PBEsol run on CaLiLuIn [F-43m] (remark: without LO-TO splitting) finished: ω_max(Γ) = 274 1/cm